Simulation summary

Calculations on Ti3Ni20B6 [Fm-3m] with r2SCAN yield an average on-site force constant of Ti of 143 N/m, an average on-site force constant of Ni of 188 N/m and an average on-site force constant of B of 169 N/m. With r2SCAN+rVV10, we obtain for GaSiSe [R-3m] an average on-site force constant of Ga of 150 N/m, an average on-site force constant of Si of 226 N/m and an average on-site force constant of Se of 128 N/m. With r2SCAN+rVV10, we obtain for CuSb2Xe4F20 [I-4] an average on-site force constant of Cu of 237 N/m, an average on-site force constant of Sb of 815 N/m, an average on-site force constant of Xe of 203 N/m and an average on-site force constant of F of 141 N/m. Calculations on ordered MgSiAs₀.₅P₁.₅ [C2] with r2SCAN yield an average on-site force constant of Mg of 99 N/m, an average on-site force constant of Si of 233 N/m, an average on-site force constant of As of 173 N/m and an average on-site force constant of P of 186 N/m. Calculations on C10H10MnN8O6 [P-1] with r2SCAN+rVV10 yield an average on-site force constant of Mn of 138 N/m, an average on-site force constant of C of 844 N/m, an average on-site force constant of O of 455 N/m, an average on-site force constant of N of 703 N/m and an average on-site force constant of H of 235 N/m. Calculations on CrSnSe₃ [P2₁/m] with r2SCAN+rVV10 yield an average on-site force constant of Cr of 148 N/m, an average on-site force constant of Sn of 116 N/m and an average on-site force constant of Se of 102 N/m. With r2SCAN, we obtain for gamma-sodium tetrahydroborate an average on-site force constant of Na of 26 N/m, an average on-site force constant of B of 502 N/m and an average on-site force constant of H of 143 N/m. Calculations on Ag₆MgF₁₂ [R-3] with r2SCAN yield an average on-site force constant of Ag of 135 N/m, an average on-site force constant of Mg of 168 N/m and an average on-site force constant of F of 69 N/m. Calculations on ZrPO4 [Cm] with r2SCAN yield an average on-site force constant of Zr of 377 N/m, an average on-site force constant of P of 792 N/m and an average on-site force constant of O of 312 N/m. Calculations on rhombohedral BiFeO3 [R3c] with r2SCAN+U yield an average on-site force constant of Bi of 173 N/m, an average on-site force constant of Fe of 234 N/m and an average on-site force constant of O of 153 N/m. With r2SCAN, we obtain for cubic Laves phase LaNi₂ an average on-site force constant of La of 83 N/m and an average on-site force constant of Ni of 81 N/m. With r2SCAN+rVV10, we obtain for LiBaBi [P6₃/mmc] an average on-site force constant of Li of 34 N/m, an average on-site force constant of Ba of 51 N/m and an average on-site force constant of Bi of 59 N/m. Calculations on BaPr2ZnS5 [I4/mcm] with r2SCAN yield an average on-site force constant of Ba of 46 N/m, an average on-site force constant of Pr of 118 N/m, an average on-site force constant of Zn of 122 N/m and an average on-site force constant of S of 101 N/m. With r2SCAN+rVV10, we obtain for Ba₂ZnSbN [P2₁/m] an average on-site force constant of Ba of 70 N/m, an average on-site force constant of Zn of 128 N/m, an average on-site force constant of Sb of 87 N/m and an average on-site force constant of N of 111 N/m. Calculations on KEuSiS₄ [P2₁] with r2SCAN yield an average on-site force constant of K of 20 N/m, an average on-site force constant of Eu of 104 N/m, an average on-site force constant of Si of 295 N/m and an average on-site force constant of S of 127 N/m. Calculations on Cs₂Sn(NH₂)₆ [P-3] with r2SCAN+rVV10 yield an average on-site force constant of Cs of 42 N/m, an average on-site force constant of Sn of 344 N/m, an average on-site force constant of N of 551 N/m and an average on-site force constant of H of 256 N/m.